{"compound": "ordered Ta0.25Nb0.75N", "space_group": "P-6m2", "system": "carbon-for-nitrogen substitution (next to 6 Nb), site fraction 1/16", "method": "vdW-DF-cx", "remark": "doubtful: it includes the strain energy of another functional's geometry", "substitution energy [eV]": 2.34}
{"compound": "ordered Zr0.25Ti0.75Si2", "space_group": "Amm2", "system": "arsenic-for-silicon substitution (next to 2 Si, 4 Ti and 2 Zr), site fraction 1/24", "method": "DFT-PBEsol", "substitution energy [eV]": 0.41}
{"compound": "Hf4TaS6Te4", "space_group": "P-3m1", "system": "chlorine-for-tellurium substitution (site 2 of 2), site fraction 1/16", "method": "rev-vdW-DF2", "remark": "doubtful: it includes the strain energy of another functional's geometry", "substitution energy [eV]": -1.44}
{"compound": "beta-trisilicon tetranitride", "system": "antimony-for-silicon substitution, site fraction 1/12", "method": "PET-OMat-S (machine-learned potential)", "substitution energy [eV]": 6.38}